Calculated properties

C11b tungsten silicide by PET-OMat-S (machine-learned potential) -> energy per atom referenced to the P6422 structure -66.97 meV per atom
rutile SnO2 in P42/mnm by rigid-ion Morse (force field) -> energy per atom referenced to the P6422 structure -521.2 meV per atom